First-principles data

ZrTi2N3 (I4/mmm), +2% biaxial strain in the (001) plane
functional: GGA-PBEsol
strain component in the direction normal to (001): -0.806 %

Ca$_{2}$Cu$_{6}$P$_{5}$ (No. 139), +2% biaxial strain in the (001) plane
functional: GGA-PBE
remark: doubtful
strain component in the direction normal to (001): -1.549 %

Cu$_{2}$In$_{2}$SnSb (No. 115), +3% biaxial strain in the (001) plane
functional: GGA-PBEsol
strain component in the direction normal to (001): -2.123 %

Li$_{2}$FeTe$_{2}$ (No. 115), -1% biaxial strain in the (001) plane
functional: GGA-PBE
remark: not the ground state
strain component in the direction normal to (001): 1.001 %

YSc$_{2}$InN$_{4}$ (No. 99), -0.75% biaxial strain in the (001) plane
functional: GGA-PBEsol
strain component in the direction normal to (001): 0.669 %

Ca$_{2}$CoAg (No. 123), -2% biaxial strain in the (001) plane
functional: GGA-PBEsol
strain component in the direction normal to (001): 2.234 %

MgSn$_{5}$O$_{6}$ (No. 99), +2.4% biaxial strain in the (001) plane
functional: PBE+D3(BJ)
strain component in the direction normal to (001): -2.618 %

ZnGeSn$_{2}$N$_{4}$ (No. 82), -0.8% biaxial strain in the (001) plane
functional: GGA-PBEsol
strain component in the direction normal to (001): 1.133 %

Co$_{2}$B (No. 140), +1.5% biaxial strain in the (001) plane
functional: GGA-PBE
strain component in the direction normal to (001): -1.615 %

tetragonal HfSnTe4 (I-4, tetragonal), +1.2% biaxial strain in the (001) plane
functional: GGA-PBE
strain component in the direction normal to (001): -1.138 %

anatase-type ZrO$_{2}$, +3% biaxial strain in the (001) plane
functional: GGA-PBEsol
strain component in the direction normal to (001): -3.534 %

kesterite-type Cu$_{2}$ZnGeTe$_{4}$, -1.6% biaxial strain in the (001) plane
functional: r²SCAN
strain component in the direction normal to (001): 1.768 %

Sc$_{2}$InN$_{3}$ (No. 139), -1% biaxial strain in the (001) plane
functional: GGA-PBE
strain component in the direction normal to (001): 0.798 %

stannite-type Cu2CoSiS4, +1.6% biaxial strain in the (001) plane
functional: r²SCAN
strain component in the direction normal to (001): -1.874 %

KLaAu$_{4}$O$_{8}$ (No. 82), +2% biaxial strain in the (001) plane
functional: GGA-PBEsol
strain component in the direction normal to (001): -1.393 %

Hf$_{2}$AgCd (No. 99), -1.5% biaxial strain in the (001) plane
functional: GGA-PBE
strain component in the direction normal to (001): 2.125 %

tetragonal Mo$_{5}$Si$_{3}$, +1% biaxial strain in the (001) plane
functional: GGA-PBE
strain component in the direction normal to (001): -0.702 %

tetragonal Sr2HfRuO6 (P4/mcc, tetragonal), +2.4% biaxial strain in the (001) plane
functional: GGA-PBE
strain component in the direction normal to (001): -1.227 %

alpha-cristobalite SiO$_{2}$, +3.6% biaxial strain in the (001) plane
functional: GGA-PBEsol
strain component in the direction normal to (001): 1.413 %

Na2Zn2SiSe (P4mm), -3% biaxial strain in the (001) plane
functional: GGA-PBEsol
strain component in the direction normal to (001): 2.113 %

HfZr4O10 (I4/m), +0.75% biaxial strain in the (001) plane
functional: GGA-PBEsol
strain component in the direction normal to (001): -0.283 %

Pb$_{2}$SnTiO$_{6}$ (No. 99), -1% biaxial strain in the (001) plane
functional: GGA-PBEsol
strain component in the direction normal to (001): 1.578 %

PdAuAg$_{6}$ (No. 123), -1.6% biaxial strain in the (001) plane
functional: r²SCAN
strain component in the direction normal to (001): 2.272 %

CaIn2Si2 (P4mm), +3% biaxial strain in the (001) plane
functional: GGA-PBEsol
strain component in the direction normal to (001): -1.933 %